Computed values

amorphous Ga-Zn-O with Ga:Zn = 2:1, O atom (bonded to 2 Ga and 2 Zn at 1.86 to 2.16 Å), no defects, quench #3 by HSE06 on r2SCAN geometries (remark: such values missed their lab check; a learned potential made the glass) => ¹⁷O quadrupole coupling C_Q (eQV_zz/h) 3.04 MHz
amorphous 3:2:1 indium-gallium-zinc oxide, O atom (bonded to 1 In and 2 Ga; 3.93 Å from the defect) at an O vacancy (charge +2; the missing O was bonded to 1 In and 2 Ga; nearest metals In at 1.9 Å, Ga at 2.2 Å, Ga at 2.7 Å, Ga at 3.4 Å and Ga at 3.5 Å) by LAK on r2SCAN geometries (remark: such values missed their lab check; a learned potential made the glass; includes a lasting rearrangement of the glass) => ¹⁷O quadrupole coupling C_Q (eQV_zz/h) 3.81 MHz
amorphous In-Ga-O with In:Ga = 2:1, O atom (bonded to 3 In and 1 Ga at 2.00 to 2.29 Å), no defects, quench #6 by r2SCAN (remark: such values missed their lab check; a learned potential made the glass) => ¹⁷O quadrupole coupling C_Q (eQV_zz/h) 0.97 MHz, electric-field-gradient (EFG) asymmetry η 0.44
amorphous In-Zn-O with In:Zn = 5:1, O atom (neighbours Zn at 2.12 Å (which has 5 O), In at 2.13 Å (5 O), In at 2.14 Å (5 O), In at 2.21 Å (5 O); 2.67 Å from the defect) at interstitial H (charge -1; as H on metal; nearest metals In at 1.9 Å, In at 1.9 Å, In at 3.2 Å, In at 3.2 Å and In at 3.5 Å) by LAK on r2SCAN geometries (remark: such values missed their lab check; a learned potential made the glass; usually not the lowest form at this charge; includes a lasting rearrangement of the glass) => ¹⁷O quadrupole coupling C_Q (eQV_zz/h) 2.69 MHz, electric-field-gradient (EFG) asymmetry η 0.50